When La2O2(O2) [C2/m] is calculated with r²SCAN, the shear modulus is 53 GPa and the Young's modulus is 141 GPa.

We ran r²SCAN on CsOs12Si10Sb2 [P4/mmm] and found that its shear modulus is 72 GPa and its Young's modulus is 180 GPa.

When Li2MgNi [F-43m] is calculated with r²SCAN, the shear modulus is 16 GPa and the Young's modulus is 43 GPa.

When Y6NiGa3Ge2 [P21/m] is calculated with r²SCAN, the shear modulus is 49 GPa and the Young's modulus is 121 GPa.

We ran r²SCAN on Ti2RuAu2 [I4/mmm] and found that its shear modulus is 43 GPa and its Young's modulus is 120 GPa.

When Hf3TaCd2B6 [P3m1] is calculated with r²SCAN, the shear modulus is 95 GPa and the Young's modulus is 241 GPa.

When Sc2Ni9Ir [P-6m2] is calculated with r²SCAN, the shear modulus is 83 GPa and the Young's modulus is 217 GPa.

When TiNi3 [P63/mmc] is calculated with r²SCAN, the shear modulus is 94 GPa and the Young's modulus is 246 GPa.

We ran r²SCAN on Tl2GeO3 [Cmc2_1] and found that its shear modulus is 14 GPa and its Young's modulus is 33 GPa.

We ran r²SCAN+rVV10 on RbSeS [C2/c] and found that its shear modulus is 4 GPa and its Young's modulus is 12 GPa.

When Lu6WO12 [R-3] is calculated with r²SCAN, the shear modulus is 75 GPa and the Young's modulus is 196 GPa.

We ran GGA-PBEsol on La3Co4Si2B2Br [Amm2] and found that its shear modulus is 40 GPa and its Young's modulus is 105 GPa.

We ran r²SCAN on BaBiO3 [P-1] and found that its shear modulus is 39 GPa and its Young's modulus is 102 GPa.

We ran r²SCAN+rVV10 on Rb2CuAs [Cmcm] and found that its shear modulus is 9 GPa and its Young's modulus is 23 GPa.

We ran r²SCAN on GaRh3O6 [R3] and found that its shear modulus is 104 GPa and its Young's modulus is 273 GPa.

When NaPd3Si2 [Imma] is calculated with r²SCAN, the shear modulus is 53 GPa and the Young's modulus is 140 GPa.

We ran r²SCAN on Ni2RuWRe2O11F [Amm2] and found that its shear modulus is 90 GPa and its Young's modulus is 235 GPa.

When Rb2HgCd2Te4 [I222] is calculated with r²SCAN+rVV10, the shear modulus is 8 GPa and the Young's modulus is 20 GPa.

We ran r²SCAN on ScMo2N3 [R32] and found that its shear modulus is 232 GPa and its Young's modulus is 559 GPa.

When Y2ScTiGe2 [P4_2/mmc] is calculated with r²SCAN, the shear modulus is 52 GPa and the Young's modulus is 128 GPa.

When K3TaTe4 [Cmc2_1] is calculated with r²SCAN+rVV10, the shear modulus is 4 GPa and the Young's modulus is 12 GPa.

When BiSb3S6 [P2_1/m] is calculated with r²SCAN+rVV10, the shear modulus is 18 GPa and the Young's modulus is 45 GPa.

We ran r²SCAN on Hf2SnO6 [Pbcn] and found that its shear modulus is 85 GPa and its Young's modulus is 222 GPa.

When CsKBi2Nb2WO12 [C2] is calculated with r²SCAN, the shear modulus is 20 GPa and the Young's modulus is 52 GPa.